Simulation summary

Compound & Space group & System & Theory & Remark & Result \\
\hline
beta-Ga2O3 & C2/m & C on O's site next to Fe on Ga's site, charge +1, spin 2, on the Ga site with 6 O at a mean 2.00 Å and the O site with 3 Ga at a mean 1.87 Å, about Cs symmetry, nucleus: O with 3 Ga at 1.83 to 2.08 Å and 1 Fe at 2.10 Å, 2.1 Å from the atom with the most spin, mean of 2 alike & DD-PBE0 on HSE06 geometries & may be spin-contaminated & ¹⁷O hyperfine coupling (A_xx + A_yy + A_zz)/3 -10.2 MHz; ¹⁷O anisotropic HFCC A_aniso (A∥ = A_iso + 2A_aniso) -2.31 MHz; oxygen-17 quadrupole coupling constant (QCC) -2.60 MHz; spin density integrated over the atom's Voronoi cell 0.043 electrons \\
fluorinated α-Al₂O₃(1-102) (8.2 nm⁻² terminal F, 8.2 nm⁻² bridging F) with adsorbed CH₄ & - & coverage 0.82 × 10¹⁴ cm⁻², molecular state & r2SCAN+rVV10 & the surface is metastable, as it has a lower form & net atoms-in-molecules (Bader) charge on the adsorbate 0.01 e; adsorption-induced vacuum level shift -0.05 eV \\
cleavage of hydrogen from surface-bound Ni(CH₂CHCH₂), with Ni(CH₂CHCH) and H both staying adsorbed, on Ni₂Al₃(10-11) terminated by aluminum & - & - & harmonic transition-state theory on RPBE//rev-vdW-DF2 & - & log10 k_fwd (s⁻¹) at 200 °C 1.7; log10 k_fwd (s⁻¹) at 300 °C 3.6; log10 k_fwd (s⁻¹) at 400 °C 4.9; log10 of the reverse rate coefficient in s⁻¹ per surface site at 300 °C, for unit coverages of the reacting species 4.2 \\
monoclinic HfO₂ & - & interstitial Cu, +1 charge state, 1 × 10²⁰ defects per cm³, excluding phonon scattering by free carriers & HSE06 (partly with r2SCAN force constants) + T-matrix and Boltzmann transport & the same calculation in r2SCAN missed its lab check on dopants that give free carriers; the defect's scattering is probably a little low; the host's anharmonic force constants fit less well than usual; rough, as an atom is too loosely held to be harmonic & avg. phonon-defect scattering rate (ΔIFC only, f = 1.5 THz) 1.8 ns⁻¹; avg. phonon-defect scattering rate (ΔIFC only, f = 2 THz) 16 ns⁻¹; avg. phonon-defect scattering rate (ΔIFC only, f = 3 THz) 47 ns⁻¹; avg. phonon-defect scattering rate (ΔIFC only, f = 4 THz) 42 ns⁻¹; avg. phonon-defect scattering rate (ΔIFC only, f = 6 THz) 70 ns⁻¹; avg. phonon-defect scattering rate (ΔIFC only, f = 8 THz) 60 ns⁻¹ \\
the reaction Ti(CH3)2Cp2* → Ti(cyclo[CCHCHCHCH])(CH3)2(Cp)* + H* on Si-terminated C54-TiSi2(111) precovered with 8.8 Si per nm² & - & 1.82 nm² cell & harmonic transition-state theory on RPBE//rev-vdW-DF2 & a pose with a barely broken bond is lower; an adsorbed state may be short-lived; the search may have missed a lower arrangement of the layer; may be too fast, as any rise to the separated fragments isn't counted; the reactant is unbound in this method, so this means little & log10 k_fwd (s⁻¹) at 200 °C 0.8; log10 k_fwd (s⁻¹) at 300 °C 2.8; log10 k_fwd (s⁻¹) at 400 °C 4.1 \\
Al(CH₃)Cl₂* dissociation into AlCl₂* and CH₃* on the Al/Ru-terminated RuAl(110) surface & - & - & RPBE//rev-vdW-DF2 & this method puts whole depositions too far uphill & reaction energy E_rxn, non-interacting separate adsorbates 0.12 eV \\
ZrN & Fm-3m, #225 & vacancy-mediated Os diffusion, replacing zirconium, with a zirconium-site vacancy as its partner & r²SCAN & this method missed its lab check; a structure wasn't relaxed in its final electronic state & extrinsic diffusion activation energy (fixed vacancy concentration) 2.45 eV \\
single Ta adatom on clean NiAl(110) & - & - & r2SCAN+rVV10 & this method missed its lab check on metal adatoms & adsorption energy referenced to the isolated gas-phase atom (negative if bound) -5.300 eV \\
4H-SiC & P6₃mc, #186 & C antisite on the Si site next to a vacant Si site, Si(h)–Si(h) pair, M = 1 μB (q = +1), M = 0 μB (q = 0) & HISS & the same atoms are lower as another defect; may be a broken-symmetry spin state; the spin is unsure; such values missed their lab check & vertical optical emission energy, conduction band to defect, charge +1 before capture 1.75 eV; vertical hole photoionization energy of the defect in charge state +1 1.93 eV \\
α-cristobalite SiO₂(101) slab terminated by 2.4 Me3SiO and 2.4 OH groups per nm² of surface & - & Si atom (in a molecule with no bond to the surface; bonded to 4 O) of intact adsorbed Si(OEt)4, adsorbate coverage of 0.61 per nm² & PBEsol ΔSCF on r2SCAN+rVV10 geometries & its lab check passed, but had no case like this; one of several forms of this termination & binding energy E_b of the silicon 2p3/2 level with respect to the vacuum level of the surface without adsorbates (calibrated to one measured line) 107.11 eV; Si 2p3/2 chemical shift referenced to the substrate's own Si 2p3/2 line -0.48 eV \\
gas-phase dissociative ionization e⁻ + As(NMe2)2 → As(NMe2) + NMe2⁺ (rearranged) + 2 e⁻ & - & - & PBE0-D3(BJ)//ωB97X-D3(BJ) & not checked against measurements; a ground state's spin is unsure & 0 K thermochemical limit for the reaction 8.15 eV \\
Si(111), with one F on each top Si atom, after adsorbing 1.7 F per nm² & - & removal of one surface atom as SiF4(g), 1.15 nm² cell & r2SCAN+rVV10 & not checked against measurements; a rebuilt layer, which a real surface needn't reach; an upper bound & energy cost of removal at the easiest site found, with any ligands abstracted from the surface 1.74 eV \\
IrH(PF3)3 adsorbed on Ir(111) precovered with 5.0 P per nm² & - & 1.61 nm² cell & rev-vdW-DF2 & this method missed its lab check on clean surfaces & formation energy relative to Ir(s), HF(g), PH₃(g) and H₂(g) -6.62 eV; weakening of adsorption relative to the clean surface (positive if weaker) 1.60 eV \\
ordered Mg₀.₁₂₅Zn₀.₈₇₅Se & F-43m, #216 & Ag on the Mg site, alloy with an ordered atomic arrangement & DD-RSH-CAM & - & nearest-neighbor Ag-Se distance (charge state +1) 2.53 angstrom; off-center displacement of Ag (charge state +1) 0.04 angstrom; nearest-neighbor Ag-Se distance (charge state 0) 2.56 angstrom; off-center displacement of Ag (charge state 0) 0.03 angstrom; nearest-neighbor Ag-Se distance (charge state -1) 2.57 angstrom; off-center displacement of Ag (charge state -1) 0.02 angstrom \\
wurtzite GaN & - & Ag on the Ga site, charge 0, spin 1, about Cs symmetry, nucleus: Ga with 4 N at 1.92 to 1.95 Å, 3.85 Å from the atom with the most spin, mean of 2 alike & DD-PBE0 on HSE06 geometries & - & C_Q(⁶⁹Ga) -8.10 MHz; spin density integrated over the atom's Voronoi cell 0.005 electrons \\
gaseous Li(Me-amd) & - & name: (N,N'-dimethylacetamidinato)lithium & G0W0@ωB97X-D3(BJ)//ωB97X-D3(BJ) & not checked against measurements & binding energy of occupied level 14 counted down from the HOMO, degenerate levels counted once 22.1 eV; binding energy of occupied level 15 counted down from the HOMO, degenerate levels counted once 22.9 eV; binding energy of occupied level 16 counted down from the HOMO, degenerate levels counted once 25.6 eV; binding energy of occupied level 17 counted down from the HOMO, degenerate levels counted once 28.0 eV \\